Calculations on V_O with added H near the a-SiO2/a-InGaZnO4 interface (model 2) (5.7 Å from interface 1 on the amorphous SiO2 side) with DFT-r2SCAN (remark: one site in one model; the passivant doesn't stay bonded at the defect; binding against interstitial H probably comes from the glass's unlike sites, not an attraction; its depth differs with its charge; not checked against measurements) yield a binding energy (positive if bound) relative to interstitial H 5.0 Å into the amorphous SiO2 (Fermi level at mid-gap of amorphous InGaZnO4) of 0.69 eV.